r2SCAN+rVV10 predicts that SnSbSe3 (P21/m) has a small-sphere absorption in water over the 400–700 nm range of 7.6 μm²/μm³ and a small-sphere absorption in water over the 700–1350 nm range of 3.2 μm²/μm³.

r2SCAN+SOC gives CaTiO3 (R-3c) a SOC-corrected r2SCAN band gap of 2.77 eV. Measurements on CaTiO3 (Pnma) find a band gap of 3.49 eV.